Within r2SCAN, InAl2PAs2 (space group I-4m2) (at 2 GPa) is found to have an average volume per atom of 23 Å3/atom.

BrClH2O2PbSr (space group Cm) was studied in PBEsol, where its isotropic aggregate V_S equals 1.558 km s⁻¹ and its θ_D^el equals 197.7 K.

Within PBEsol, Mg4IrRhGe2 (space group P-6m2) is found to have an intrinsic resistivity at 300 K of 12 micro-ohm cm.

AlCu2Ti (space group F-43m) (in the unit cell of TiCu2Ga) was studied in HSE06, where its density of electronic states g(E) within roughly 0.2 eV on either side of the Fermi level equals 0.443 states/eV per atom and its average electron speed at the Fermi level equals 4.613 10⁵ m/s.

Within r2SCAN+SOC, NbTaV3 (space group Cm) (at 12 GPa) is found to have an average volume per atom of 14 Å3/atom.

Within PBEsol, AgAl4 (space group R-3m) (on the lattice of CoAl4) (remark: without LO-TO splitting) is found to have an ω_max(Γ) of 421 cm^-1.

Al2GaP3 (space group I-4m2) (at 0.5 GPa) was studied in r2SCAN (remark: without LO-TO splitting), where its ω_max(Γ) equals 462 cm^-1.

TiRuIrAl (space group F-43m) was studied in mTASK, where its electron effective mass equals 0.31 m_e.

Within r2SCAN, WC-type CMo (+2% (0001) biaxial strain, out-of-plane dimension fixed) is found to have a density of electronic states g(E) within roughly 0.2 eV on either side of the Fermi level of 0.210 states/eV per atom, an average electron speed at the Fermi level of 5.607 10⁵ m/s, an elastic strain energy of 21.00 meV atom⁻¹ and an average in-plane stress (tensile positive) of 15.56 GPa.

Within SevenNet-l3i5 (machine-learned potential), Ta2WB4 (space group Immm) is found to have a formation enthalpy of -0.6 eV/atom.

Within PBEsol, Lu2AsTe (space group R-3m) is found to have a formation enthalpy of -1.4 eV/atom.

Within r2SCAN, Hg3STe2 (space group Cmc2_1) is found to have a lowest zone-center optical phonon frequency (negative if imaginary) of 17.66 cm^-1, an orientation-averaged phonon thermal conductivity at 300 K of 0.394 W/m·K and a lattice thermal conductivity (κ_xx + κ_yy + κ_zz)/3 at 300 K with one isotope per element of 0.394 W/m·K.